Q: What does LAK on r2SCAN geometries give for an O atom (bonded to 2 In and 1 Zn; 3.60 Å from the defect) at an O vacancy (charge 0; the missing O was bonded to 1 In, 1 Ga and 2 Zn; nearest metals Ga at 1.8 Å, Zn at 1.9 Å, Zn at 2.4 Å, In at 2.5 Å and In at 3.4 Å) in amorphous In-Ga-Zn oxide (In:Ga:Zn = 3:1:2) (remark: such values missed their lab check; a learned potential made the glass)?
A: The NQCC C_Q for ¹⁷O is 4.94 MHz.

Q: What does r2SCAN with HSE06 band edges give for a W-on-Hf substitution (WHf) in polar orthorhombic HfO<sub>2</sub> [#29] (chemical potentials referenced to the elemental phases) (remark: not checked against measurements)?
A: The formation energy with the Fermi level at midgap is 5.85 eV and the favoured charge state with the Fermi energy at the middle of the band gap is 1 e.

Task: estimate the ωB97M-V/SMD//B3LYP-D4 result for the aqueous cleavage of the Si-C bond of Si(OH)3-C2H5 (a cluster model of a low-k film, as made or after a plasma) by OH⁻ (explicit solvation by 3 further H2O, 1 mol dm⁻³ etchant, by an associative mechanism) (remark: this method missed its lab check; the change with temperature is unreliable).
Answer: Gibbs free energy barrier at 80 °C (largest rise from the reactants or any preceding minimum) 146.6 kJ/mol and log10(k<sub>Eyring</sub>/s⁻¹) per bond at 80 °C with 1 mol/L etchant -8.8

Task: estimate the r2SCAN+rVV10 result for polar orthorhombic (Pca21) ZrO2 with Cd on 9.38% of the cation sites and compensating vacancies on 4.69% of the O sites (stress-free, one quasi-random Zr29Cd3O61 cell) (remark: the polar phase is strongly distorted).
Answer: average dynamical charge of Cd, Born (transverse) 2.54 e, average dynamical charge of Zr, Born (transverse) 5.32 e and average dynamical charge of O, Born (transverse) -2.66 e

Q: What does r2SCAN+rVV10 on rescaled rev-vdW-DF2 geometries give for substitutional Si on one Al site 2.8 Å below the Al-terminated RuAl(100) surface (remark: the same calculation in rev-vdW-DF2 missed its lab check on pure metals)?
A: The substitution energy of Si for Al relative to bulk Si and bulk Al is -0.20 eV and the energy of the impurity at this site relative to the same kind of site 5.8 Å deep (negative means more stable here) is 0.22 eV.

Q: What does r2SCAN+rVV10 give for a full inhibitor layer of chlorotrimethylsilane (bound by SiMe3Cl → SiC3H9* + Cl*) on bare (110) face of tungsten (supercell area 1.48 nm², surface density 2.0 molecules per nm²) (remark: its electronic state is in doubt)?
A: The largest gap diameter with the least tightly bound molecule missing is 5.0 Å, the projected vdW area of the molecules per unit surface area, overlaps counted once is 0.83, the diameter of the largest opening between the molecules is 2.1 Å and the mean molecular height above the surface, measured to the topmost atom is 4.4 Å.

Task: estimate the RPBE//rev-vdW-DF2 result for the reaction Ru(cymene)* → Ru(cyclo[C(C(CH3)2)CHCHC(CH3)CHCH])* + H* on Ru(0001) (cymene: p-cymene) (remark: this method puts whole depositions too far uphill).
Answer: reaction energy with each species adsorbed separately 0.70 eV

Task: estimate the B2GP-PLYP-D3(BJ)//ωB97X-D3(BJ) result for gaseous NiOBr (name: bromooxonickel) (remark: the doublet is spin-contaminated, so the true gap may differ much).
Answer: change in electronic energy from quartet to doublet 0.14 eV

Q: What does harmonic transition-state theory on r2SCAN+rVV10//rev-vdW-DF2 give for Mo(cyclo-CCHCHCHCH)* → Mo* + cyclo-CCHCHCHCH* on Mo(111) (remark: the same calculation in rev-vdW-DF2 missed its lab check on barriers; the saddle has no imaginary mode on a rigid slab)?
A: The log10 of the rate constant of the forward reaction in s⁻¹ at 200 °C is 4.1, the log10 of the rate constant of the forward reaction in s⁻¹ at 300 °C is 5.6, the log10 of the rate constant of the forward reaction in s⁻¹ at 400 °C is 6.7 and the log10 of the reverse reaction rate per site in s⁻¹ at unit coverages and 300 °C is 8.0.

Q: What does r2SCAN+rVV10 give for ZrO<sub>2</sub> with the monoclinic P21/c structure and dual cation substitution by Ba (3.12%) and Nb (6.25%) (fully relaxed, single Zr<sub>29</sub>Nb<sub>2</sub>BaO<sub>64</sub> SQS)?
A: The density ρ is 5.886 g cm⁻³ and the effective polar optical phonon frequency is 333 cm-1.

Q: What does PBEsol on rescaled r2SCAN geometries give for interstitial P in TiSi2 [Fddd] (P takes a site of Si and pushes that atom out, under 1 bar each of PH3 and H2, if no compound forms) (remark: not checked against measurements; a lower, broken-up form of the interstitial isn't counted)?
A: The log10 of the phosphorus solubility (atoms per host atom) at 100 °C is -26.9, the log10 of the phosphorus solubility (atoms per host atom) at 400 °C is -14.3 and the log10 of the phosphorus solubility (atoms per host atom) at 800 °C is -8.2.

Q: What does r2SCAN+rVV10 give for polar orthorhombic (Pca21) Hf0.5Zr0.5O2 with Mg on 3.12% of the cation sites and compensating vacancies on 1.56% of the O sites ((111) film at -1% biaxial strain, one quasi-random Zr16Hf15MgO63 cell)?
A: The average dynamical charge of Mg, Born (transverse) is 2.25 e, the average dynamical charge of Hf, Born (transverse) is 5.21 e, the average dynamical charge of Zr, Born (transverse) is 5.30 e and the average dynamical charge of O, Born (transverse) is -2.62 e.

Task: estimate the rev-vdW-DF2 result for (CH3)2NNH2 adsorbed on the N-terminated (10-11) surface of ε-TaN (remark: this method missed its lab check on binding energies).
Answer: ΔG<sub>ads</sub> (harmonic approximation, 200 °C, 10 Pa) -0.66 eV, ΔG<sub>ads</sub> (harmonic approximation, 300 °C, 10 Pa) -0.39 eV and ΔG<sub>ads</sub> (harmonic approximation, 400 °C, 10 Pa) -0.11 eV

Q: What does CCSD(T)//ωB97X-D3(BJ) give for the gas-phase dissociative electron attachment e⁻ + RuO(OH)2 → RuO(OH) + OH⁻ (remark: not checked against measurements; some of this molecule's thresholds have a large triples correction; a ground state's spin is unsure)?
A: The 0 K thermochemical threshold energy is 1.53 eV.

Q: What does HSE06-D3(BJ)//r2SCAN+rVV10 with a CCSD(T) cluster correction give for the etch step (*O)3SiF + HF(g) + MeOH(g) → (*O)2SiF2 + *OH + CH3OH(g) (HF breaking the Si-O back bond, with MeOH as the proton's relay) on hydroxylated (101) face of α-cristobalite (SiO<sub>2</sub>) bearing 4.9 Q³ silanols per nm² (periodic slab with a lateral area of 1.63 nm²) (remark: not checked against measurements; a better way to the gas may need less)?
A: The desorption energy E<sub>des</sub> of the volatile product is 0.59 eV.

Task: estimate the RPBE + dilute-defect thermodynamics result for HfSi [#62] (0.2 at% Hf above stoichiometry) (remark: the same calculation in r2SCAN missed its lab check on diffusion in compounds).
Answer: Q<sub>eff</sub> (E<sub>f</sub> + E<sub>m</sub>) for diffusion via Si vacancies, ∥ a, 300 °C 3.30 eV, E<sub>a</sub> = E<sub>f</sub> + E<sub>m</sub> for diffusion along [100] mediated by Hf antisite-vacancy pairs at 300 °C, effective value 2.99 eV and total effective diffusion barrier (formation + migration) for Si_i along [100] at 300 °C 7.35 eV

Task: estimate the hybrid DFT (HSE06) result for O on C's site next to a vacancy of C in 4H-SiC [P63mc] (4H polytype, charge -1, spin 1/2, on the hexagonal site of C and the quasi-cubic site of C, about Cs symmetry, nucleus: Si with 4 C at 1.88 to 1.92 Å, 4.15 Å from the atom with the most spin).
Answer: spin density integrated over the atom's Voronoi cell 0.008 electrons, spin-up minus spin-down s occupation in the atom's PAW sphere 0.003 electrons and p-orbital spin population in the atom's PAW sphere -0.001 electrons

Task: estimate the HSE06-D3(BJ)//r2SCAN+rVV10 result for the reaction Mo(MeCp)(CO)2(NO) → Mo(MeCp)(CO)(NO)* + CO (Mo(MeCp)(CO)2(NO) = dicarbonyl(methylcyclopentadienyl)(nitrosyl)molybdenum) on 2×1-reconstructed Si(100) with both atoms of each dimer terminated by one H apiece (lateral cell area: 1.18 nm²) (remark: not checked against measurements).
Answer: reaction energy to the adsorbed products, relative to the separated reactants -0.01 eV, overall energy change of reaction from isolated reactants to isolated products 0.13 eV and energy required to desorb the gaseous product 0.14 eV

Task: estimate the ωB97M-V//ωB97X-D3(BJ) result for gaseous ReHCl4.
Answer: ground-state spin multiplicity 3

Q: What does BEEF-vdW + harmonic transition-state theory on rescaled rev-vdW-DF2 geometries and vibrations give for outward diffusion of N at the stepped Ir(211) surface (1.4 N atoms/nm², from its most stable site up to 2.15 Å deep to that on the surface)?
A: The log₁₀(k/s⁻¹) at 200 °C is 11.7, the log₁₀(k/s⁻¹) at 300 °C is 12.0 and the log₁₀(k/s⁻¹) at 400 °C is 12.2.

Task: estimate the DFT (r2SCAN) result for La<sub>4</sub>C<sub>2</sub>Cl<sub>5</sub> [#71] (r2SCAN-relaxed structure, a < b < c) (remark: without dispersion, so weakly bound layers or chains may lie too far apart).
Answer: Sharvin conductance per unit area through the (001) plane 0.0105 ×10¹⁵ S/m², Sharvin conductance per unit area through the (100) plane 0.213 ×10¹⁵ S/m², Sharvin conductance per unit area through the (010) plane 0.0631 ×10¹⁵ S/m², Sharvin conductance per unit area through the (110) plane 0.191 ×10¹⁵ S/m², Sharvin conductance per unit area through the (101) plane 0.208 ×10¹⁵ S/m² and Sharvin conductance per unit area through the (011) plane 0.0576 ×10¹⁵ S/m²

Task: estimate the hybrid DFT (HSE06) result for an As DB with three Ga back bonds near the HfO<sub>2</sub>/(110) GaAs interface (1.2 Å into the GaAs from interface 2, the lower (110) face of GaAs against HfO2, total charge +1, reaction: As-H + H in a bond of the channel → bare As + H2) (remark: one path at one site in one model; the bonds that change differ from those named; the end was held apart, and is no minimum; the H2 is bound to the site; a doubtful saddle; no saddle lies above both ends; the products have a lower arrangement; a lower spin state wasn't relaxed; not checked against measurements).
Answer: backward barrier 0.00 eV

Task: estimate the DFT (LDA) result for rutile TiO<sub>2</sub> with 1 Al_Ti and 1 Li_i per 8-f.u. cell (most stable ordering identified (P1), optimized at zero stress, undistorted rutile axes labeled so that a ≤ b) (remark: not checked against measurements).
Answer: cell parameter a 4.512 Å, b 4.632 Å, c lattice parameter 2.896 Å, V/Z 30.27 Å^3 and maximum deviation of the cell angles from 90° 0.3 degrees

Q: What does LAK ΔSCF on r2SCAN geometries give for an In atom (neighbours O at 2.07, 2.14, 2.20, 2.21 and 2.27 Å; H at 1.83 Å; nearest metal In at 3.04 Å; 1.83 Å from the defect) at an O vacancy holding two H (charge 0; as two H on metals; the missing O was bonded to 3 In; nearest metals In at 1.9 Å, In at 2.1 Å, In at 2.1 Å, In at 3.7 Å and In at 3.7 Å) in amorphous InGaO_x (In/Ga = 3/1) (remark: not checked against measurements; a learned potential made the glass)?
A: The In 3d XPS binding energy shift vs. the mean over In atoms in the defect-free film is -0.39 eV.

Q: What does DFT (LDA) give for antipolar orthorhombic (Pbca) Hf0.5Zr0.5O2 (stress-free, one quasi-random Hf16Zr16O64 cell)?
A: The minimum pseudocubic lattice parameter is 4.968 Å, the intermediate-length cell edge in the pseudocubic setting is 5.016 Å and the longest pseudocubic lattice constant is 5.194 Å.

Q: What does r2SCAN ΔSCF on HSE06 geometries give for an In atom (bonded to 1 N at 2.12 Å and 5 O at 2.13 to 2.31 Å; bonded to the added N; 1.8 Å into the amorphous InGaZnO4 from the interface) at N on O's site with added H (charge 0; 0.6 Å into the amorphous InGaZnO4 from the interface) in a stack of amorphous InGaZnO<sub>4</sub> with an amorphous SiO<sub>2</sub> overlayer (model #2) (remark: atoms' shifts narrowly missed their lab check; one small model of the interface)?
A: The In 3d binding energy shift with respect to the same atom without the defect is -0.10 eV.

Task: estimate the r2SCAN+rVV10 result for HCl-adsorbed a-InGaZnO<sub>4</sub> (7.7 HCl/nm², initially bare surface) (lateral cell area of 1.16 nm²) (remark: a rebuilt layer, which a real surface needn't reach; from a provisional projection; one patch of a glass that a learned potential made).
Answer: mean Cl-Zn ICOHP (added Cl bonded to 1 Ga and 1 Zn) -1.32 eV, mean Cl-Zn bond order ICOBI (added Cl bonded to 1 Ga and 1 Zn) 0.20, mean Cl-Ga ICOHP (added Cl bonded to 1 Ga and 1 Zn) -5.08 eV and mean Cl-Ga bond order ICOBI (added Cl bonded to 1 Ga and 1 Zn) 0.61

Task: estimate the ωB97X-D3(BJ) result for the protonolysis reaction MoF<sub>6</sub>(g) + CH<sub>3</sub>OH(g) → Mo(CH<sub>3</sub>O)F<sub>5</sub>(g) + HF(g).
Answer: 298 K reaction entropy at 1 bar 8.2 J/(mol K) and ZPE correction to ΔH<sub>rxn</sub> -5.6 kJ/mol

Q: What does DFT (r2SCAN) give for O at the Cu(111)/bcc Ta(110) coincidence interface (Γ = 1/0.78 atoms/nm², 14:10 interface supercell, twisted by 10.2°, Ta lattice strained 3.1% and -2.7%) (remark: not checked against measurements; an idealized interface, with no sites tried inside the Ta; the conductor would break within itself first)?
A: The free-surface segregation energy from an interstitial site in bulk Cu (negative if bound) (solute on the Ta fracture surface) is -5.20 eV.

Q: What does DD-PBE0 give for fluorine incorporated in place of oxygen in an amorphous oxide of In, Ga and Zn in the atomic ratio 1:3:6 (mean of the values at the individual sites) (remark: a learned potential made the glass; not checked against measurements)?
A: The incorporation energy of ½F<sub>2</sub> into the O vacancy (initial charge 0, final charge +1, Fermi energy at the CBM, negative if exothermic) is -3.78 eV and the incorporation energy of ½F<sub>2</sub> into the O vacancy (initial charge +2, final charge +1, Fermi energy at the CBM, negative if exothermic) is -5.12 eV.

Task: estimate the collision-limit rate theory on ωB97M-V//ωB97X-D3(BJ) result for the gas-phase ligand-exchange reaction HfCl<sub>4</sub> + AlH<sub>3</sub> → HfHCl<sub>3</sub> + AlH<sub>2</sub>Cl (remark: not checked against measurements; no saddle was found, and the real rate may be far lower).
Answer: log₁₀ of the upper-bound fraction of reactive collisions at 100 °C (infinite-pressure limit) -3.1, log₁₀ of the upper-bound fraction of reactive collisions at 200 °C (infinite-pressure limit) -2.2, log₁₀ of the upper-bound fraction of reactive collisions at 300 °C (infinite-pressure limit) -1.5 and log₁₀ of the upper-bound fraction of reactive collisions at 400 °C (infinite-pressure limit) -1.1

Task: estimate the ωB97M-V//PBE0-D3(BJ) result for the gas-phase reaction Ga(nBu)Cl2 → GaCl2 + nBu (remark: not checked against measurements).
Answer: bond dissociation enthalpy at 298 K 304.1 kJ/mol, reaction Gibbs free energy at 298 K and 1 bar 246 kJ/mol, reaction Gibbs free energy at 500 K and 1 bar 204 kJ/mol and reaction Gibbs free energy at 700 K and 1 bar 163 kJ/mol